* Cl6IN in P-421m: PBEsol+D3(BJ) (remark: doubtful) hole mass (harmonic mean over directions) 6.924 m_e
* C17H10N5O8S4 in P-1: DFT (LDA) (remark: doubtful) hole mass (harmonic mean over directions) 2.987 m_e
* MgZnO2 in P3m1, +3% uniaxial strain along [11-20]: LDA+U (remark: doubtful) hole mass (harmonic mean over directions) 0.835 m_e
* BaLaNO in Pca21: DFT-r2SCAN hole mass (harmonic mean over directions) 1.730 m_e
* NiAs-type barium oxide in P63/mmc, (10-10) in-plane biaxial strain of -2%: DFT (LDA) (remark: doubtful) hole mass (harmonic mean over directions) 0.859 m_e
* H2OSe in Pca21, P = 1.5 GPa: r²SCAN+D3(BJ) hole mass (harmonic mean over directions) 1.738 m_e
* AgSe2Y in C2/m, (100) in-plane biaxial strain of -3%: DFT-PBEsol hole mass (harmonic mean over directions) 0.308 m_e, energy relative to the unstrained cell 13.82 meV/atom, mean in-plane stress, positive in tension -2.950 GPa
* LaTlSeTe in R3m: BLYP hole mass (harmonic mean over directions) 0.416 m_e, shear modulus (Hill average) 13.69 GPa, Young's modulus (Hill average) 34.26 GPa, elastic constant C11 49.18 GPa, elastic constant C12 15.06 GPa
* delafossite CuLaO2, (10-10) in-plane biaxial strain of -0.8%: DFT-r2SCAN (remark: doubtful) hole mass (harmonic mean over directions) 1.986 m_e
* Al6As5P in R3: SCAN hole mass (harmonic mean over directions) 0.346 m_e
* In2Al3P5 in R3m, -2% biaxial strain in the (0001) plane: TPSS hole mass (harmonic mean over directions) 0.334 m_e
* CsI2KO6 in Pm, (001) in-plane biaxial strain of +1.5%: vdW-DF-cx hole mass (harmonic mean over directions) 1.211 m_e
* Bi2SSr4 in I4/mmm: DFT-r2SCAN hole mass (harmonic mean over directions) 0.244 m_e, shear modulus (Hill average) 20.55 GPa, Young's modulus (Hill average) 51.26 GPa, Poisson's ratio (Hill average) 0.247, longitudinal speed of sound in a polycrystal 3.500 km/s
* KNbO3 in P4mm: DFT-PBEsol (remark: doubtful) hole mass (harmonic mean over directions) 1.467 m_e
* As4CaMg5 in P-3m1, (0001) in-plane biaxial strain of -1%: DFT-PBEsol hole mass (harmonic mean over directions) 0.210 m_e, energy relative to the unstrained cell 1.828 meV/atom, mean in-plane stress, positive in tension -1.332 GPa
* As3In4PRb4 in P1, with the lattice vectors of K4In4As3P: DFT-r2SCAN hole mass (harmonic mean over directions) 1.038 m_e
* NbRb3Se2Te2 in Fmm2: TM hole mass (harmonic mean over directions) 0.995 m_e
* Li2CaNb2O7 in I4/mmm: SCAN hole mass (harmonic mean over directions) 1.770 m_e
* C12H10Cl2ZnN2O4 in P-1, on the lattice of C12H10Cl2HgN2O4: r²SCAN+D3(BJ) hole mass (harmonic mean over directions) 3.599 m_e
* IrSbTe in P213, (111)-plane biaxial strain: +2%, cell clamped out of plane: DFT-r2SCAN hole mass (harmonic mean over directions) 0.291 m_e, energy relative to the unstrained cell 16.64 meV/atom, mean in-plane stress, positive in tension 5.695 GPa
* MgSc2GeO6 in P-6m2: DFT-r2SCAN hole mass (harmonic mean over directions) 1.526 m_e
* tetragonal AuBr3Cs perovskite in I4/mmm, (001) in-plane biaxial strain of -2.4%: revTPSS hole mass (harmonic mean over directions) 0.134 m_e, energy relative to the unstrained cell 5.606 meV/atom, mean in-plane stress, positive in tension -1.140 GPa
* GeSi5 in P2/c, (001) in-plane biaxial strain of +1%: GFN1-xTB (tight binding) hole mass (harmonic mean over directions) 0.283 m_e, energy relative to the unstrained cell 1.731 meV/atom, mean in-plane stress, positive in tension 1.223 GPa
* Sr2CoNbO6 in Fm-3m: DFT (LDA) (remark: doubtful) hole mass (harmonic mean over directions) 2.752 m_e